Simulation summary

With DFT (r2SCAN), we obtain for cubic TaRe₂Al (Fm-3m) a magnetization M of 0.00 μB per atom.
With DFT (r2SCAN), we obtain for hexagonal Hf₃InC₂ (P6₃/mmc) a magnetization M of 0.00 μB per atom.
With DFT (r2SCAN), we obtain for InSn2ON3 (R-3m) a magnetization M of 0.00 μB per atom.
With DFT (r2SCAN), we obtain for Hf2TaN (R-3m) a magnetization M of 0.00 μB per atom.
Calculations on cubic ZrTi₃Fe₄Sb₄ (P-43m) with DFT (r2SCAN) yield a magnetization M of 0.33 μB per atom.
With DFT (r2SCAN), we obtain for ZnGa2SnP4 (P-42m) a magnetization M of 0.00 μB per atom.
Calculations on rhombohedral Ca₃CdHf₄O₁₂ (R3) with DFT (r2SCAN) yield a magnetization M of 0.00 μB per atom.
Calculations on tetragonal HfZr₄Ta₂Nb₃Al₃₀ (I4mm) with DFT (r2SCAN) yield a magnetization M of 0.00 μB per atom.